{"formula": "tetragonal VCrPd14", "sg": "P4/mmm", "case": "Vac_Pd (q = 0) (site 5 of 5), 32-atom supercell, referenced to the pure elements", "xc": "HSE06", "remark": "doubtful: it includes the strain energy of another functional's geometry", "E_form [eV]": 1.1}
{"formula": "trigonal Ag4Cu3Al", "sg": "P3m1", "case": "Ga_Al, site fraction 1/4", "xc": "r2SCAN", "cell parameter a [Å]": 2.804, "cell parameter along the c axis [Å]": 17.70, "mean dopant-site bond length (CN = 12) [Å]": 2.816, "change in average atomic volume [%]": 0.121}
{"formula": "cubic NaBaIrH6", "sg": "F-43m", "case": "Ti_Ir, site fraction 1/4", "xc": "r2SCAN", "computed largest eigenvalue gap in the neighborhood of the Fermi level [eV]": 2.017, "computed E_gap (HOMO-LUMO) [eV]": 0.000}
{"formula": "orthorhombic ZrNb2P", "sg": "Cmcm", "case": "P_Nb (q = 0), 24-atom supercell, referenced to the pure elements", "xc": "PBEsol", "E_form [eV]": 0.4}
{"formula": "CsKSiH6", "sg": "F-43m", "case": "(110) surface, 8.6 Å film", "xc": "HISS+SOC", "computed band-gap energy [eV]": 3.5}
{"formula": "Ba2SrIn2As4", "sg": "P-1", "xc": "SCAN+rVV10", "computed largest eigenvalue gap in the neighborhood of the Fermi level [eV]": 0.408, "computed E_gap (HOMO-LUMO) [eV]": 0.408}
{"formula": "Rb4SSe", "sg": "P4/mmm", "case": "(101) surface, 18.0 Å film", "xc": "HSE06", "CBM depth below vacuum [eV]": 0.9}
{"formula": "Nb4Co3Rh", "sg": "Fmm2", "xc": "PBEsol+DMFT", "computed band-gap energy [eV]": 0.0}